- wurtzite AlN [P63mc], Si on Al's site next to a vacancy of N, charge -3, spin 1/2, about Cs symmetry, nucleus: Al with 4 N at 1.83 to 2.03 Å, 2.77 Å from the atom with the most spin: hybrid DFT (HSE06) (remark: the isotropic part lacks core polarization) isotropic ²⁷Al HFCC -5.60 MHz, axial part b of the aluminum-27 hyperfine interaction (A∥ = A_iso + 2b) 0.17 MHz